{"compound": "ordered Hf0.5Zr0.5O2", "space_group": "#115", "system": "Sb_Zr, 1 in 4", "method": "DFT (PBE)", "total magnetization of the cell [Bohr magnetons]": 0.999, "highest spin magnetic moment among all atomic sites [Bohr magnetons]": 0.241}
{"compound": "NbPbS2", "space_group": "#194", "system": "I_S, 1 in 16", "method": "SevenNet-0 (machine-learned potential)", "ΔE_sub [eV]": 1.11}